We ran r2SCAN meta-GGA on tantalum [Im-3m, #229] (sheared along [001] on (110), cell otherwise free to relax) and found that its min. phonon freq. (10.5% shear strain, small-supercell q-points, excl. Γ acoustic modes, imaginary if < 0) is 0.56 THz and its min. phonon freq. (14% shear strain, small-supercell q-points, excl. Γ acoustic modes, imaginary if < 0) is 0.39 THz.

When C_i in aluminum nitride (S = 1/2 center, net charge +3, symmetry ~C3v) is calculated with PBEsol on HSE06 geometries (remark: this charge is never the stable one; a lower, rearranged state exists), the net unpaired spin on all aluminum atoms combined is 0.14 electrons, the net unpaired spin on all carbon atoms combined is 0.45 electrons and the net unpaired spin on all nitrogen atoms combined is 0.41 electrons.